L10 AuAg(110) surface, film 10.3 angstroms in thickness / LDA (VWN) / density of states within about 0.2 eV of the Fermi level 0.301 states/eV per atom
Cr2TiS4 (C2/m), (001) surface, 15.8 Å film / r2SCAN+rVV10 / density of states within about 0.2 eV of the Fermi level 0.576 states/eV per atom / spin polarisation near the Fermi level 54.16 % / largest spin moment on one atom 2.702 μB